{"compound": "methylated amorphous SiO2 with 2.8 Si-CH3/nm² and 1.4 OH/nm² (model of SiOCH)", "system": "reaction O-H* + Ru(EtCp)(dmpd) → O-Ru(EtCp)* + Hdmpd (Ru(EtCp)(dmpd) = (2,4-dimethylpentadienyl)(ethylcyclopentadienyl)ruthenium) at a full inhibitor layer of butylphosphonic acid (bound by BuPO3H2 + OH* → PC4H10O3* + H2O; 0.7 per nm²), 1.45 nm² cell, gas at 10 Pa", "method": "transition-state theory on HSE06-D3(BJ)//r2SCAN+rVV10", "remark": "not checked against measurements; from a constrained structure, not a true saddle; one patch of a glass that a learned potential made; the slab may have a lower form; the top may be a constrained point on the way into the layer; with estimated vibrations", "log10 of the rate constant of the reaction from the adsorbed state in s⁻¹ (250 °C)": -8.1}
{"compound": "clean ruthenium (0001) surface", "system": "reaction [C5H9O2]* + Ru(tmm)(CO)3 → [C5H9O2]Ru(tmm)(CO)2* + CO (Ru(tmm)(CO)3 = tricarbonyl(trimethylenemethane)ruthenium) at a full inhibitor layer of pivalic acid (bound by tBuCOOH → C5H9O2* + ½ H2; 3.8 per nm²), 1.57 nm² cell, gas at 10 Pa", "method": "transition-state theory on rev-vdW-DF2//r2SCAN+rVV10", "remark": "not checked against measurements; from a constrained structure, not a true saddle; with estimated vibrations", "log10 of the rate constant of the reaction from the adsorbed state in s⁻¹ (250 °C)": -21.4}